Computed values

According to HSE06+SOC, CB electrons in ordered CaSe0.75S0.25 in P4/mmm, tetragonal has a highest power factor over relaxation time (300 K) of 10 ×10¹⁰ W/(m K² s), a highest power factor over relaxation time (600 K) of 28 ×10¹⁰ W/(m K² s) and a highest power factor over relaxation time (900 K) of 51 ×10¹⁰ W/(m K² s).

According to r²SCAN+SOC, p-type transport in Ba1 Ge1 O6 Te1 in P-6c2, hexagonal has a highest power factor over relaxation time (300 K) of 14 ×10¹⁰ W/(m K² s), a highest power factor over relaxation time (600 K) of 20 ×10¹⁰ W/(m K² s) and a highest power factor over relaxation time (900 K) of 20 ×10¹⁰ W/(m K² s).

At the r²SCAN+SOC level, holes in In3AlN4 in Cm (remark: The undoped crystal's own electrons and holes change the coefficient by 10 μV/K or more up to 10¹⁹ per cm³ at 900 K, and the second set's often at heavier doping and lower temperature too. Those values, of which some even have their sign reversed, hang on the gap, and on giving electrons and holes the same relaxation time. r2SCAN usually makes a gap too narrow. HSE06 gives these bands a gap of 1.42 eV) shows a highest power factor over relaxation time (300 K) of 12 ×10¹⁰ W/(m K² s), a highest power factor over relaxation time (600 K) of 35 ×10¹⁰ W/(m K² s) and a highest power factor over relaxation time (900 K) of 56 ×10¹⁰ W/(m K² s).

According to HSE06+SOC, electrons in Sr2GaSbO6 in Fm-3m has a highest power factor over relaxation time (300 K) of 2.0 ×10¹⁰ W/(m K² s), a highest power factor over relaxation time (600 K) of 5.6 ×10¹⁰ W/(m K² s) and a highest power factor over relaxation time (900 K) of 10 ×10¹⁰ W/(m K² s).

At the HSE06+SOC level, p-type transport in barium strontium magnesium fluoride Ba3SrMg4F16 in Cm, monoclinic (remark: The holes are so heavy that they may hop rather than move in bands, which the calculation assumes) shows a highest power factor over relaxation time (300 K) of 3.9 ×10¹⁰ W/(m K² s), a highest power factor over relaxation time (600 K) of 5.0 ×10¹⁰ W/(m K² s) and a highest power factor over relaxation time (900 K) of 5.5 ×10¹⁰ W/(m K² s).

At the r²SCAN+SOC level, CB electrons in lanthanum rhodium carbide LaRhC2 in P4_1, tetragonal (remark: The undoped crystal's own electrons and holes change the coefficient by 10 μV/K or more up to 10²⁰ per cm³ at 300 K, up to 10²¹ at 600 K and up to 10²¹ at 900 K, and the second set's often at heavier doping and lower temperature too. Those values, of which some even have their sign reversed, hang on the gap, and on giving electrons and holes the same relaxation time. r2SCAN can close a real gap. HSE06 gives these bands a gap of 0.19 eV) shows a highest power factor over relaxation time (300 K) of 12 ×10¹⁰ W/(m K² s), a highest power factor over relaxation time (600 K) of 30 ×10¹⁰ W/(m K² s) and a highest power factor over relaxation time (900 K) of 28 ×10¹⁰ W/(m K² s).

According to r²SCAN+SOC, CB electrons in Sn2O3 (tin sesquioxide) in C2/m, monoclinic has a highest power factor over relaxation time (with a coefficient of at least 100 microvolt per K, 300 K) of 4.9 ×10¹⁰ W/(m K² s), a highest power factor over relaxation time (with a coefficient of at least 100 microvolt per K, 600 K) of 13 ×10¹⁰ W/(m K² s) and a highest power factor over relaxation time (with a coefficient of at least 100 microvolt per K, 900 K) of 32 ×10¹⁰ W/(m K² s).

According to r²SCAN+SOC, p-type transport in ordered Cd0.25Zn0.75Te in P-43m, cubic has a highest power factor over relaxation time (300 K) of 5.8 ×10¹⁰ W/(m K² s), a highest power factor over relaxation time (600 K) of 17 ×10¹⁰ W/(m K² s) and a highest power factor over relaxation time (900 K) of 33 ×10¹⁰ W/(m K² s).